Computed values

We ran r2SCAN+rVV10 on (benzene)(1,3-cyclohexadiene)ruthenium adsorbed on W(110), with half a layer of O in threefold hollows (2×1) (coverage 0.88 per nm², intact) (remark: partly dissociated, with a bond stretched by over 18%; at best metastable, as a reacted form is lower in r2SCAN+rVV10) and found that its largest change in C-H bond length on adsorption is 0.019 Å.